adsorbed Pd cluster of size n = 4 on Rh(111) (unreacted with the surface) was studied in RPBE (remark: the same calculation in r2SCAN+rVV10 missed its lab check; a larger cell may hold a lower, longer shape), where its energy of the heaped or upright form less the flat-lying form equals 1.02 eV.
Within HSE06 hybrid DFT, F on O's site in amorphous In-Ga oxide (In:Ga = 3:1) (at an O site originally bonded to Ga at 1.81 Å, Ga at 1.99 Å, In at 2.10 Å) (remark: a learned potential made the glass; not checked against measurements; one site in one model) is found to have a Fermi level, counted upwards from the conduction band minimum, at which the ion takes two electrons and parts into a neutral O vacancy and a distant ion (charge +1) of 0.80 eV.